{"formula": "GeSi4C", "sg": "Imm2", "case": "neutral C-on-Si antisite (next to 1 Ge and 3 Si), 30-atom cell, from the pure elements", "xc": "r2SCAN", "formation enthalpy [eV]": 1.03}
{"formula": "Nb3Se5", "sg": "P1, #1", "xc": "vdW-DF3-opt2", "theoretical electronic gap between occupied and empty levels [eV]": 0.000}
{"formula": "YCrO4F", "sg": "C2/m, #12", "case": "bromine replacing oxygen (Br_O) (site 1 of 3), 1 in 16", "xc": "r2SCAN", "energy of substitution [eV]": 2.05}
{"formula": "Ga3Al2PAs4", "sg": "Cm, #8", "xc": "WC", "hole effective mass mh* harmonically averaged over directions [m_0]": 0.180}
{"formula": "Fe6Co(11-20)", "sg": "R-3, #148", "case": "5.2 Å film", "xc": "PBEsol", "mean nearest-neighbour distance [Å]": 2.372, "height difference between the highest and lowest nuclei in the film [Å]": 4.348, "shortest interatomic distance [Å]": 2.322}
{"formula": "YNi11Si", "sg": "C2/m", "case": "neutral N interstitial, 26-atom cell", "xc": "PBEsol", "remark": "doubtful", "net μ_spin per cell [μB]": 2.372}
{"formula": "AuAsSe", "sg": "Pca21, #29", "xc": "r2SCAN+D3(BJ)", "E_form [eV per atom]": -0.09}
{"formula": "YInO3", "sg": "Pnma, #62", "xc": "MS0", "theoretical lowest direct band-gap energy E_dir [eV]": 3.268}
{"formula": "Hf2MoPd(110)", "sg": "P4/mmm, #123", "case": "9.3 Å film", "xc": "MS1", "remark": "doubtful: it includes the strain energy of another functional's geometry", "E_surf [J/m^2]": 2.16}
{"formula": "Nb2CrRu(110)", "sg": "P4/mmm, #123", "case": "8.7 Å film", "xc": "LDA (VWN)", "remark": "doubtful: it includes the strain energy of another functional's geometry", "E_surf [J/m^2]": 2.97}
{"formula": "Cs2MgI4", "sg": "I4/mmm", "case": "(100) surface, 5.8 Å film", "xc": "TASK", "IP [eV]": 5.51}
{"formula": "BaSrCa2Sn2", "sg": "Pmn21, #31", "xc": "r2SCAN", "E_form [eV per atom]": -0.81}
{"formula": "Pt6AuCu5", "sg": "Immm, #71", "xc": "PBEsol", "density of electronic states g(E) within roughly 0.4 eV on either side of the Fermi level [states/eV per atom]": 1.042}
{"formula": "Ba6PdAg5", "sg": "C2/m", "case": "neutral Pd-on-Ag antisite (next to 8 Ba), 36-atom cell, from the pure elements", "xc": "WC", "remark": "doubtful: it includes the strain energy of another functional's geometry", "formation enthalpy [eV]": -0.72}
{"formula": "wolframite-type MgWO4", "sg": "P2/c, #13", "case": "copper replacing magnesium (Cu_Mg), 25% Cu", "xc": "mTASK", "theoretical electronic gap between occupied and empty levels [eV]": 0.727}
{"formula": "B2 CoGa", "case": "scandium replacing cobalt (Sc_Co), 1 in 16", "xc": "PBEsol", "density of electronic states g(E) within roughly 0.4 eV on either side of the Fermi level [states/eV per atom]": 0.559, "spin polarization ratio near the Fermi energy [%]": 8.45, "net μ_spin per cell [μB]": 2.764, "maximum spin magnetic moment on a single atom [μB]": 0.402}